Simulation summary

a-Ga-Zn-O (cation ratio Ga:Zn = 1:5), Zn atom (bonded to 4 O; to 5 O without the defect; 3.22 Å from the defect) at an O vacancy holding two H (charge 0; as two H on metals; the missing O was bonded to 4 Zn; nearest metals Zn at 1.6 Å, Zn at 2.1 Å, Zn at 2.1 Å, Zn at 2.7 Å and Zn at 3.5 Å) by DFT (r2SCAN) (remark: such values missed their lab check; a learned potential made the glass; includes a lasting rearrangement of the glass) -> electric quadrupole interaction constant C_Q(⁶⁷Zn) -31.6 MHz, η (EFG) 0.89
a-In-Zn-O (cation ratio In:Zn = 1:2), Zn atom (neighbours O at 1.91, 1.99 and 2.11 Å; H at 1.63 Å; nearest metal Zn at 2.67 Å; 1.63 Å from the defect) at an O vacancy holding one H (charge +1; as H on metal; the missing O was bonded to 1 In and 3 Zn; nearest metals Zn at 1.9 Å, Zn at 1.9 Å, In at 2.4 Å, Zn at 2.8 Å and In at 3.0 Å) by LAK on r²SCAN geometries (remark: such values missed their lab check; a learned potential made the glass; includes a lasting rearrangement of the glass) -> electric quadrupole interaction constant C_Q(⁶⁷Zn) 22.0 MHz, η (EFG) 0.60
a-Ga-Zn-O (cation ratio Ga:Zn = 1:2), Zn atom (with a share of the trapped electrons; neighbours O at 1.94, 2.00 and 2.09 Å; nearest metal Ga at 2.40 Å; 4.02 Å from the defect) at interstitial H (charge -1; as a hydroxyl; nearest metals Zn at 2.2 Å, Zn at 2.4 Å, Zn at 2.5 Å, Zn at 2.6 Å and Zn at 2.7 Å) by DFT (r2SCAN) (remark: such values missed their lab check; a learned potential made the glass; metals trap two of the electrons, and in HSE06 such forms are almost never as stable as charge +1; includes a lasting rearrangement of the glass) -> electric quadrupole interaction constant C_Q(⁶⁷Zn) -19.0 MHz, η (EFG) 0.29
a-Ga-Zn-O (cation ratio Ga:Zn = 2:1), Zn atom (bonded to 4 O; 3.87 Å from the defect) at interstitial H (charge +1; as a hydroxyl; nearest metals Ga at 2.4 Å, Zn at 2.5 Å, Ga at 2.5 Å, Ga at 2.6 Å and Zn at 3.3 Å) by HSE06 on r²SCAN geometries (remark: such values missed their lab check; a learned potential made the glass) -> electric quadrupole interaction constant C_Q(⁶⁷Zn) 18.4 MHz
a-In-Zn-O (cation ratio In:Zn = 1:3), Zn atom (bonded to 4 O; 3.64 Å from the defect) at an O vacancy (charge +2; the missing O was bonded to 2 In and 2 Zn; nearest metals Zn at 2.3 Å, Zn at 2.4 Å, In at 2.5 Å, In at 2.6 Å and Zn at 2.9 Å) by HSE06 on r²SCAN geometries (remark: such values missed their lab check; a learned potential made the glass) -> electric quadrupole interaction constant C_Q(⁶⁷Zn) 12.1 MHz
amorphous In-Zn oxide (In:Zn = 1:1), Zn atom (bonded to 4 O; 3.94 Å from the defect) at an O vacancy holding two H (charge +2; as one H on metal and a hydroxyl; the missing O was bonded to 3 In; nearest metals In at 1.9 Å, In at 2.3 Å, In at 2.7 Å, Zn at 3.3 Å and Zn at 3.4 Å) by DFT (r2SCAN) (remark: such values missed their lab check; a learned potential made the glass; includes a lasting rearrangement of the glass) -> electric quadrupole interaction constant C_Q(⁶⁷Zn) 35.1 MHz, η (EFG) 0.21
a-In-Zn-O (cation ratio In:Zn = 1:5), Zn atom (bonded to 4 O; 3.42 Å from the defect) at an O vacancy (charge +2; the missing O was bonded to 4 Zn; nearest metals Zn at 1.9 Å, Zn at 2.0 Å, Zn at 2.1 Å, Zn at 2.9 Å and Zn at 3.3 Å) by HSE06 on r²SCAN geometries (remark: such values missed their lab check; a learned potential made the glass) -> electric quadrupole interaction constant C_Q(⁶⁷Zn) 12.5 MHz
amorphous In-Ga-Zn-O (In:Ga:Zn = 1:1:2), Zn atom (bonded to 4 O; 2.82 Å from the defect) at interstitial H (charge -1; as H on metal; nearest metals Ga at 1.7 Å, In at 1.9 Å, Zn at 2.8 Å, Zn at 2.9 Å and Zn at 3.2 Å) by DFT (r2SCAN) (remark: such values missed their lab check; a learned potential made the glass; usually not the lowest form at this charge) -> electric quadrupole interaction constant C_Q(⁶⁷Zn) -18.3 MHz, η (EFG) 0.81